Simulation summary

Task: estimate the r2SCAN result for H interstitial in amorphous In-Al-O (In:Al = 2:1) (remark: a learned potential made the glass; probably too shallow; leaves out levels buried in the valence band).
Answer: standard deviation over sites of the filled Kohn-Sham level of H (charge -1) 0.18 eV

Q: What does DD-PBE0 give for interstitial H in amorphous In-Si-Zn oxide (In:Si:Zn = 3:1:2) (remark: a learned potential made the glass; leaves out levels buried in the valence band)?
A: The standard deviation over sites of the filled Kohn-Sham level of H (charge -1) is 0.34 eV.